Q: What does r²SCAN (VASP, relaxed) give for the As-for-Ge substitution on the amorphous side of the Ti0.50(Si,Ge)0.50/Si0.5Ge0.5 junction (sample 1, site 1, local environment: 1 Ti, 3 Ge, 1 Si)?
A: The segregation energy from the bulk is -0.582 eV, the shift of the electron barrier is -0.128 eV and the volume added by the dopant is 3.57 Å³.

Q: What does PET-MAD (a learned potential, unrelaxed) give for sample 3 of the junction between Si0.5Ge0.5 and amorphous Ti0.62(Si,Ge)0.38 with S in place of Ge (atomic layer 2, site 3, first coordination shell: 2 Ti, 3 Ge, 1 Si)?
A: The segregation energy from the bulk is -1.73 eV.

Task: estimate the PET-MAD (a learned potential) result for a Σ = 3 (111) boundary in copper with one atom removed from its spacious site and another from its crowded site (4-fold cell).
Answer: segregation energy per defect -0.107 eV and excess volume 0.800 Å

Q: What does PET-MAD (a learned potential) give for oxygen chemisorbed on a one-atom-thick molybdenum overlayer on the (0001) face of rhenium at -1.5 percent strain?
A: The O adsorption energy at 1/4 ML is -5.64 eV, the O adsorption energy from 1/4 to 1/2 ML is -4.94 eV, the O adsorption energy from 1/2 to 1 ML is -4.46 eV and the upright O vibration at 1/4 ML is 551 cm⁻¹.

Q: What does r²SCAN (VASP, relaxed) give for the Al_Si defect at film site 3 of Si/a-Ti0.33Si0.67 interface sample 1 (coordination environment: 5 Ti, 2 Si)?
A: The segregation energy from the bulk is -1.15 eV, the shift of the electron barrier is -0.0233 eV and the volume added by the dopant is -0.00463 Å³.

Q: What does LDA (Quantum ESPRESSO, on a learned potential's structure) give for the Cu Σ5(210) grain boundary with substitutional S at the tight site?
A: The segregation energy per defect is -1.14 eV.

Q: What does HSE06+SOC give for C for Ge in plane 2 (site 5, with 3 Ge and 1 Si as neighbours) at a contact of amorphous Ti0.50(Si,Ge)0.50 on Si0.5Ge0.5, wide sample 9?
A: The segregation energy from the bulk is 0.27 eV and the shift of the electron barrier is 0.0221 eV.

Task: estimate the PET-MAD (a learned potential) result for a Σ5(310) grain boundary in W with S in hole 1.
Answer: segregation energy per defect -3.13 eV, boundary energy -1.00 J/m² and excess volume 0.746 Å

Q: What does r²SCAN (CP2K, relaxed, arrangements: 3) give for carbon diffusion via O-Si⁴⁺-O around site 5 in amorphous SiO2 model A (Si-O-Si bond angles of 119° and 156°)?
A: The formation energy relative to the atom in crystalline Si is 3.80 eV and the energy change in the hop is 0.524 eV.

Task: estimate the MP2 (Psi4, basis: jun-cc-pV(Q+d)Z) result for the insertion of B(OH) into the H3C–SnH3 bond.
Answer: insertion barrier 93.85 kJ/mol, reaction energy -247.33 kJ/mol and singlet-triplet gap of the attacker 274.55 kJ/mol

Q: What does r²SCAN (our DFT code, relaxing) give for a Σ7(123) grain boundary in Mo, second form, with O in hole 3?
A: The segregation energy per defect is -3.11 eV, the excess volume is 0.406 Å and the specific resistance is 0.9528 fΩ m².

Q: What does HSE06 give for N migration along Si⁴⁺-O-Si⁴⁺ in amorphous SiO2 (model A, across site 1, Si-O-Si angle 119°)?
A: The formation energy relative to the atom in crystalline Si is 2.76 eV, the energy change in the hop is 0.0527 eV and the migration barrier is 0.836 eV.

Task: estimate the PET-MAD (a learned potential) result for a (10-12) grain boundary in Ru with C in hole 1 and C in hole 3 and its roomy atom taken out, in a 2-fold cell.
Answer: segregation energy per defect -0.414 eV, boundary energy 1.21 J/m² and excess volume 0.705 Å

Task: estimate the r²SCAN (CP2K, on a learned potential's structure) result for H hopping along Si³⁺-Si³⁺-CH2(for O) at a Si(110)/SiO2 interface, model H (entry 10: Si-Si 2.32 Å, Si-O-Si 122°).
Answer: energy change in the hop 0.165 eV and migration barrier 1.68 eV

Task: estimate the r²SCAN (VASP, relaxed, arrangements: 3) result for C hopping along Ge(for Si⁰)-Si¹⁺-O at a Si(110)/SiO2 interface, model C (entry 47: Si-Si 2.35 Å, Si-O-Si 141°) at -2.0% strain.
Answer: formation energy relative to the atom in crystalline Si 1.90 eV and energy change in the hop 1.96 eV

Task: estimate the RPA (GPAW, cutoff ev: 380, free layers: 2, layers: 4) result for atomic oxygen on a Pt monolayer on Ir/Pt(111) at a strain of +0.5%.
Answer: O adsorption energy at 1/4 ML -1.05 eV, O adsorption energy from 1/4 to 1/2 ML -0.591 eV and O adsorption energy from 1/2 to 1 ML 0.234 eV